Simulation summary

Calculations on cubic barium metatitanate (biaxially strained by -1.2% in the (001) plane) with SCAN yield a strain energy E_s of 3.976 meV per atom and a mean biaxial stress (tension positive) of -4.234 GPa.
Calculations on ordered Hf0.5Zr0.5NbO4 [P-4m2, tetragonal] (biaxially strained by -2% in the (001) plane) with PBE yield a strain energy E_s of 16.49 meV per atom and a mean biaxial stress (tension positive) of -11.76 GPa.
With PET-MAD-S 1.6 (machine-learned potential), we obtain for MgCu2 [I4/mmm] (-1.5% uniaxial strain along [100]) a strain energy E_s of 0.277 meV per atom and a uniaxial normal stress (compression negative) of -0.388 GPa.
With MACE-MPA-0+D3(BJ) (machine-learned potential), we obtain for ordered Hf0.5Zr0.5GeO4 [I-4, tetragonal] (biaxially strained by -3% in the (001) plane) a strain energy E_s of 26.33 meV per atom and a mean biaxial stress (tension positive) of -13.62 GPa.
Calculations on YScAlN3 (yttrium scandium aluminum nitride) [P3m1, trigonal] ((0001) biaxial strain, ε_∥ = +1.5%, ε_⊥ = 0) with PBEsol yield a strain energy E_s of 7.445 meV per atom and a mean biaxial stress (tension positive) of 7.074 GPa.
With PBEsol, we obtain for SnSi5 (tin silicide) [P3m1, trigonal] (biaxially strained by +2.4% in the (0001) plane) a strain energy E_s of 13.81 meV per atom and a mean biaxial stress (tension positive) of 4.002 GPa.
With LDA, we obtain for an atomically thin sheet of La2GeBr2 (+1.6% in-plane biaxial strain) a strain energy E_s of 3.640 meV per atom and a mean normal membrane stress (tension positive) of 1.169 N/m.
Calculations on intermetallic Fe5Co4Pd [P4/mmm, tetragonal] (biaxially strained by -2% in the (001) plane) with EAM (force field) yield a strain energy E_s of 2.398 meV per atom and a mean biaxial stress (tension positive) of -1.335 GPa.
With r2SCAN+rVV10, we obtain for BN (boron nitride) [P-6m2, hexagonal] (biaxially strained by -1% in the (0001) plane) a strain energy E_s of 6.635 meV per atom and a mean biaxial stress (tension positive) of -12.00 GPa.
Calculations on NaAg2PS4 [I-42m, tetragonal] (-1.2% strain applied along the [001] axis) with MACE-MPA-0 (machine-learned potential) yield a strain energy E_s of 0.143 meV per atom and a uniaxial normal stress (compression negative) of -0.172 GPa.
Calculations on YScGaN3 [Cm] (+4.5% biaxial strain in the (001) plane) with PET-MAD-S 1.6+D3(BJ) (machine-learned potential) yield a strain energy E_s of 48.55 meV per atom and a mean biaxial stress (tension positive) of 13.23 GPa.
Calculations on intermetallic AgCuCd [Imma, orthorhombic] (+1.5% strain along [001], no Poisson relaxation) with PET-OMat-S (machine-learned potential) yield a strain energy E_s of 1.113 meV per atom and a uniaxial normal stress (compression negative) of 1.335 GPa.
Calculations on a sheet of GeBiSbTe4 (+2% biaxial strain in its plane) with PET-MAD-S 1.6 (machine-learned potential) yield a strain energy E_s of 4.989 meV per atom and a mean normal membrane stress (tension positive) of 1.702 N/m.
With MEAM (force field), we obtain for fcc palladium (-0.5% strain applied along the [111] axis) a strain energy E_s of 0.220 meV per atom and a uniaxial normal stress (compression negative) of -0.959 GPa.
With PET-OMat-S (machine-learned potential), we obtain for MnCo6Pt [P4/mmm] (-1% uniaxial strain along [110]) a strain energy E_s of 0.867 meV per atom and a uniaxial normal stress (compression negative) of -2.378 GPa.
With MEAM (force field), we obtain for intermetallic MnFeNi2 [C2/m, monoclinic] (+2% strain along [100], no Poisson relaxation) (remark: not the ground state) a strain energy E_s of 3.906 meV per atom and a uniaxial normal stress (compression negative) of 5.282 GPa.
With PBE, we obtain for In2GeSiO7 [Cm, monoclinic] (biaxially strained by +1.5% in the (001) plane) a strain energy E_s of 2.671 meV per atom and a mean biaxial stress (tension positive) of 2.420 GPa.
With EAM (force field), we obtain for Ti3MoAl8 [Imm2] (+3% biaxial strain in the (001) plane, other dimensions held) a strain energy E_s of 8.331 meV per atom and a mean biaxial stress (tension positive) of 2.446 GPa.
Calculations on CuPt-ordered Ga2AsSb [R3m] (-1.5% uniaxial strain along [0001]) with r²SCAN yield a strain energy E_s of 2.238 meV per atom and a uniaxial normal stress (compression negative) of -1.826 GPa.
With MACE-MPA-0 (machine-learned potential), we obtain for Ni5S8 (nickel sulfide) [C2/m, monoclinic] (biaxially strained by -1% in the (001) plane) a strain energy E_s of 1.278 meV per atom and a mean biaxial stress (tension positive) of -1.310 GPa.
Calculations on SbSeI (antimony selenide iodide) [Pnma, orthorhombic] (+0.5% strain applied along the [100] axis) with PBEsol+D3(BJ) (remark: doubtful: it includes the strain energy of another functional's geometry) yield a strain energy E_s of 1.028 meV per atom.
With MACE-MPA-0 (machine-learned potential), we obtain for NaLaTi2O6 (sodium lanthanum titanate) [P4/mmm, tetragonal] (applied [110]–[001] shear of +2.25%) a strain energy E_s of 1.632 meV per atom and a tangential stress of 1.937 GPa.
With rigid-ion Morse (force field), we obtain for ordered Mg0.5Zn0.5O [R3m, rhombohedral] (biaxially strained by -1.6% in the (0001) plane) a strain energy E_s of 4.557 meV per atom and a mean biaxial stress (tension positive) of -3.901 GPa.
Calculations on SiO2 [C2/c] (-0.75% uniaxial strain along [100]) with Tersoff (force field) yield a strain energy E_s of 0.194 meV per atom and a uniaxial normal stress (compression negative) of -0.508 GPa.